1. an As vacancy with added 2 F near the interface of Al2O3 on As-terminated GaAs(001), 0.7 Å into the GaAs from interface 1, the upper As-terminated (001) face of GaAs against Al2O3: HSE06 hybrid DFT (remark: one site in one model; this method missed its lab check) isotropic 75As hyperfine splitting constant of the atom bearing the most spin density, in the 0 charge state -23.0 MHz
2. Si dangling bond (backed by two C and one N) with As substituted for the Si, near the interface of nitrided SiO₂ on 4H-SiC(11-20), 0.7 Å into the 4H-SiC from interface 2: HSE06 hybrid DFT (remark: one site in one model; this method missed its lab check) isotropic 75As hyperfine splitting constant of the atom bearing the most spin density, in the +1 charge state 1066.6 MHz